Calculated properties

Compound; Space group; System; Method; Remark; Result
GaN; P63mc; Ca on Ga's site at the threading edge (a-type) dislocation, Burgers vector 1/3⟨11-20⟩, line along [0001], glide plane (1-100), core structure: 8 ring, one defect per 10.4 Å of line; dielectric-dependent r2SCAN hybrid on r2SCAN geometries; "the same calculation in r2SCAN missed its lab check in Si; the clean core has a lower form, which was corrected for; the core shifts or is rebuilt, so it depends on the defects' spacing"; binding energy to the dislocation (positive if they attract, charge -1) 3.37 eV
amorphous GaZnO_x (Ga/Zn = 5/1); -; defect-free, melt-quenched sample 4; HSE06 ΔSCF on r2SCAN geometries; "such values missed their lab check; a learned potential made the glass"; "change in the mean binding-energy difference O 1s less Ga 2p (relative to crystalline β-Ga2O3) -0.11 eV; change in the mean binding-energy difference O 1s less Zn 2p (relative to crystalline ZnO) -0.17 eV"
reaction Rh(cod)(Cp)* → Rh(cyclo[CCHCHCHCH])(cod)* + H* on Rh(211) precovered with 11.2 H per nm²; -; 1.78 nm² cell, cod: 1,5-cyclooctadiene; harmonic transition-state theory on r2SCAN+rVV10//rev-vdW-DF2; "the same calculation in rev-vdW-DF2 missed its lab check on clean surfaces' barriers; an adsorbate's ring lies on the surface, and has nearly left its metal; the slab's lower magnetic state isn't used; may be too fast, as any rise to the separated fragments isn't counted"; "log10 of the forward rate constant in s⁻¹ (200 °C) 3.0; log10 of the forward rate constant in s⁻¹ (300 °C) 4.7; log10 of the forward rate constant in s⁻¹ (400 °C) 5.9"
B/P co-doped amorphous silica (3 B and 2 P per 14 Si, Si28B6P4O75 supercell); -; reaction P-O + HCl → P-Cl + H-O of one molecule with one P-O bond, P–O scission at a site chosen as representative, 1.57 Å bond, target P bound to 4 O, leaving-group O shared by 1 P and 1 Si with a bridging angle of 123°; r2SCAN+rVV10; "this method missed its lab check on reaction energies; the glass is a bond-switching model"; "free energy of reaction (each gas at 1 bar, 25 °C) 1.23 eV; free energy of reaction (each gas at 1 bar, 400 °C) 1.79 eV; free energy of reaction (each gas at 1 bar, 900 °C) 2.51 eV"
the gas-phase ligand exchange Al(CH3)2Cl + Si(CH3)3(N(CH3)2) → Al(N(CH3)2)(CH3)Cl + Si(CH3)4; -; -; ωB97M-V//ωB97X-D3(BJ); -; "Eckart tunneling factor at the highest transition state (100 °C) 1; Eckart tunneling factor at the highest transition state (200 °C) 1; Eckart tunneling factor at the highest transition state (300 °C) 1; Eckart tunneling factor at the highest transition state (400 °C) 1"
the aqueous cleavage of the Ge-O bond of Ge(OH)3-OSiH3 (a cluster model of SiGe's oxide) by water; -; 1 further explicit water, in pure water, associative path; ωB97M-V/SMD//B3LYP-D4; "this method missed its lab check; the change with temperature is unreliable"; "Gibbs energy barrier at 80 °C (largest rise from the reactants or any minimum reached first) 89.2 kJ/mol; log10 of the Eyring rate per bond in s⁻¹ (80 °C, in pure water) -0.3; Gibbs energy barrier at 160 °C (largest rise from the reactants or any minimum reached first) 103.9 kJ/mol; log10 of the Eyring rate per bond in s⁻¹ (160 °C, in pure water) 0.4"
oxygen vacancy in amorphous mixed In–Ga oxide, metal ratio In:Ga = 3:1; -; average over 7 sites, each O site surrounded by 3 In + 1 Ga; HSE; "a learned potential made the glass; not checked against measurements"; lowest single-hop barrier (charge +2, the vacancy moves) 0.43 eV
amorphous mixed oxide of indium, gallium and zinc in the atomic proportions 2:1:2; -; "H atom (neighbours Zn at 1.70 Å (which has 4 O), Zn at 1.83 Å (4 O); nearest O at 2.54 and 2.61 Å) at interstitial H (charge -1; as H on metal; nearest metals Zn at 1.7 Å, Zn at 1.8 Å, In at 3.0 Å, Ga at 3.0 Å and In at 3.2 Å)"; r²SCAN; "such values missed their lab check, which had only other elements; a learned potential made the glass; usually not the lowest form at this charge"; "quadrupole coupling C_Q of ²H 0.057 MHz; field-gradient asymmetry η 0.07"
Si-O bond breaking by H3PO4(aq) in SiO2 modeled as a Si(OH)3-OSi(OH)2F cluster; -; explicit solvation by 3 further H2O, 1 mol dm⁻³ etchant, by an associative mechanism; ωB97M-V/C-PCM//B3LYP-D4; "this method missed its lab check; in ωB97M-V/SMD it lies below a neighboring minimum, so is no barrier from that side"; Gibbs energy of the second transition state relative to the separated reactants (H transfer, 25 °C) 49.6 kJ/mol
B-Nb2O5; C2/c; Br on O's site, on the 4e site with 2 Nb neighbours at a mean 1.93 Å, in the growth that favours it most, with chemical potentials relative to the elements of -1.08 eV for Br and -3.19 eV for O; r2SCAN with HSE06 band edges; "an unsure finite-size correction; not checked against measurements"; "formation energy with Fermi level at valence band top (charge +7) -8.72 eV; formation energy with Fermi level at valence band top (charge +5) -5.67 eV"
fluorine-assisted abstraction HCOOH* + F* → HCOO* + HF* on Ir(211) precovered with 12.8 F per nm²; -; surface cell area 1.09 nm²; RPBE//rev-vdW-DF2; "not checked against measurements; the layer rearranges into a higher form than its reference, and a lower one may exist; an adsorbed state may be short-lived"; reaction energy (each species adsorbed separately) 1.28 eV
third transition state in the aqueous cleavage of the Ge-Ge bond of Ge(GeH3)(OH)2-GeH3 (a cluster model of germanium) by OH⁻; -; "1 further explicit water, etchant at 1 mol/L, associative path; at this point: H transfer"; B3LYP-D4/C-PCM; -; "Ge-Ge distance (bond to the leaving group) 4.115 Å; magnitude of the imaginary frequency 1366 cm-1"
three-step thermal ALD of Mo on Mo(111) with the pulse sequence MoCp(C3H5)(CO)2–O2–H2; -; doses: 10 Pa for 2 s then 100 Pa for 10 s then 100 Pa for 10 s, with 5 s purges; a mean-field microkinetic model on r2SCAN+rVV10//rev-vdW-DF2 (worse than guessing on published processes); "this model missed its lab check; the precursor already loosens a ligand as it lands; the model has no sink for the precursor's carbon, so any that stays limits growth; saturation is unsure, as dense layers rebuild the surface; no growth of Mo, with solid MoO2 favoured; that may be false, as this functional puts deposition too far uphill"; "net Mo growth per cycle (100 °C) 0.00 atoms/nm²; net Mo growth per cycle (200 °C) 0.00 atoms/nm²"
amorphous HfO2 and amorphous SiO2 between TiN(001) electrodes with 1.7 more O per nm²; -; "Si atom (bonded to 3 O at 1.64 to 1.65 Å and 1 N at 1.67 Å; bonded to the added N; 3.6 Å into the amorphous SiO2 from the electrode's outer plane) at N on O's site (2.1 Å into the amorphous SiO2 from the electrode's outer plane) in a stack"; r²SCAN; "one small model of the interface; the stack has a lower, rebuilt form"; "Bader charge of Si (ground state) 3.31 e; gain of electrons on the atom with a core hole (in the bands within about 1 eV of the Fermi level) 0.00"
amorphous Ga-Zn oxide (Ga:Zn = 1:5); -; O atom (neighbours Zn at 1.95 Å (which has 4 O), Zn at 2.00 Å (4 O), Zn at 2.01 Å (4 O), Zn at 2.02 Å (4 O)), defect-free, quenched sample 3, 1 eV broadening, energy scale calibrated to ZnO's measured peak; r2SCAN with a full core hole; "not checked against measurements; a learned potential made the glass"; "peak cross-section of the O K-edge absorption (1st of 4 peaks) 1.08 Mb; peak cross-section of the O K-edge absorption (2nd of 4 peaks) 0.94 Mb; peak cross-section of the O K-edge absorption (3rd of 4 peaks) 0.49 Mb; peak cross-section of the O K-edge absorption (4th of 4 peaks) 0.46 Mb"
gaseous Co(cyclo[C(CHCH3)CHCHCHCH])(EtCp); -; -; ωB97X-D3(BJ); -; dipole moment 0.95 D
N vacancy with added F near the SiO2/GaN(1-100) interface; -; depth in GaN = 0.5 Å, relative to interface 1; HISS; "one site in one model; shallow levels aren't counted"; "stable charge with the Fermi level at the VBM of GaN 2 e; stable charge with the Fermi level at the CBM of GaN 0.00 e"
zinc-blende ZnS; -; Zn-site W; DD-RSH-CAM; -; "zero phonon line (electron capture at charge +2) 2.25 eV; relaxation energy (electron capture at charge +2) 0.47 eV; mean phonon energy (electron capture at charge +2) 35 meV; lower bound on the Huang Rhys factor (electron capture at charge +2) 13.3; classical barrier to nonradiative capture (electron capture at charge +2) 1.70 eV; emission peak if radiative (electron capture at charge +2) 1.78 eV"
monoclinic HfO2; P2_1/c; Si-W pair (Si_Hf–W_Hf), charge +2, atom: Si with 4 O at 1.64 to 1.72 Å, part of the defect; r²SCAN; -; Bader charge of Si (ground state) 3.16 e
ZnInGaO4; R3m; P on Zn's site, ordered model, charge +3, no free-carrier scattering, 1e20 defects/cm³; HSE06 (partly with r2SCAN force constants) + T-matrix and Boltzmann transport; "the same calculation in r2SCAN missed its lab check on dopants that give free carriers; the defect's scattering is probably a little low; the real, disordered material conducts heat much less well"; "mean phonon-defect scattering rate (0.5 THz) 0.12 ns⁻¹; mean phonon-defect scattering rate (1 THz) 2.4 ns⁻¹; mean phonon-defect scattering rate (1.5 THz) 17 ns⁻¹"
amorphous InGaO_x (In/Ga = 1/5); -; O atom (bonded to 1 In and 2 Ga at 1.81 to 2.09 Å), defect-free, melt-quenched sample 4; HSE06 on r2SCAN geometries; "such values missed their lab check; a learned potential made the glass"; quadrupole coupling C_Q of ¹⁷O 6.65 MHz
bare Ag(111); -; ordered monolayer of the phosphonic acid C8H19O3P (R-PO(OH)2 → RPO3* + H2, R = octyl), 4.63 molecules per nm², 1 per cell; optB88-vdW on rev-vdW-DF2 geometries; not checked against measurements; reaction energy per molecule (from the uncoated surface and the gas, negative if favourable) -0.63 eV
gaseous SbF2Br; -; name: bromodifluoroantimony; G0W0@ωB97X-D3(BJ)//ωB97X-D3(BJ); -; binding energy of occupied level 1 (counted from the highest, with levels of like energy grouped) 11.1 eV
C-type Y2O3; -; Ca-Zr pair (Ca_Y–Zr_Y), charge -1, spin 1/2, on the Y site with 6 O at a mean 2.28 Å and the Y site with 6 O at a mean 2.28 Å, about C1 symmetry, nucleus: Y with 6 O at 2.24 to 2.37 Å, 3.81 Å from the atom with the most spin; r2SCAN on HSE06 geometries; "hardly checked against measurements for such a metal; the orbital term is left out, and may be large; the isotropic part lacks core polarization"; "isotropic ⁸⁹Y hyperfine coupling a -9.85 MHz; axial ⁸⁹Y hyperfine coupling b (A∥ = a + 2b) -2.45 MHz"
the reaction CH3N(C)CH2CN(CH)CH3* → CH3N(C)CH2CNCH3* + CH* on Co(0001); -; -; rev-vdW-DF2; not checked against measurements; reaction energy (each species adsorbed separately) -0.78 eV
amorphous InGaO_x (In/Ga = 1/1); -; "In atom (neighbours O at 1.99, 2.05 and 2.19 Å; H at 1.76 Å; nearest metal In at 3.21 Å; 1.76 Å from the defect) at an O vacancy holding one H (charge +1; as H on metal; the missing O was bonded to 3 In and 1 Ga; nearest metals In at 2.5 Å, In at 2.5 Å, In at 2.7 Å, Ga at 2.7 Å and In at 3.0 Å)"; r2SCAN ΔSCF; "not checked against measurements; a learned potential made the glass; includes a lasting rearrangement of the glass; without the cell's charged background, about 0.2 eV higher per unit of positive charge"; core-level In 3d binding-energy shift (relative to its element's mean in the defect-free film) 0.36 eV
orthorhombic Sb2Se3; -; Zn at an interstitial site, Δμi = 0 for all elements, relative to the elemental phases; r2SCAN+rVV10 with HSE06 band edges; "a lower state may be missing; not checked against measurements"; "formation energy with Fermi level in mid gap -0.33 eV; most stable charge with Fermi level in mid gap 2 e"
bare TaC(100) slab; -; recoil ejection of Ta from the surface, Ta bonded to 5 C atoms of the slab and 0.18 Å lower than the highest atom, initial velocity along the outward normal, 0.79 nm² supercell, T = 0 K; r2SCAN molecular dynamics; "not checked against measurements; from the kinematics of one elastic head-on hit from behind, so not a sputtering threshold"; "minimum He ion energy to give the threshold recoil 169 eV; minimum Ne ion energy to give the threshold recoil 39.6 eV; minimum Ar ion energy to give the threshold recoil 24.1 eV; minimum Kr ion energy to give the threshold recoil 16.5 eV; minimum Xe ion energy to give the threshold recoil 14.7 eV; minimum electron energy to give the threshold recoil 700 keV"
a Ge dangling bond (backed by two Si and one Ge) near the interface of SiO2 on relaxed Si0.75Ge0.25(001); -; 0.9 Å into the Si0.75Ge0.25 from interface 1, total charge 0, reaction: Ge• + NH3 → Ge-NH2 + H; r²SCAN; "one path at one site in one model; the bonds that change differ from those named; the released atom ends up bonded, not free; not checked against measurements"; reverse barrier 0.04 eV
Li/Ti co-doped rocksalt GaN with 4.17% Li and 8.33% Ti on the cation sites; -; stress-free, Ga42Ti4Li2N48 SQS supercell, one configuration; LDA; not checked against measurements; lattice constant a 4.188 Å
Au; Fm-3m; substitutional Y; optB86b-vdW on r2SCAN geometries; not checked against measurements; solution energy (against bulk Y) -2.68 eV
TaN; P-62m; In diffusion via vacancies, on the Ta sublattice, in a pair with one Ta vacancy; optB86b-vdW on r2SCAN geometries; "the same calculation in r2SCAN missed its lab check; may not be converged with the cell's size"; activation energy of diffusion at a fixed vacancy concentration 4.69 eV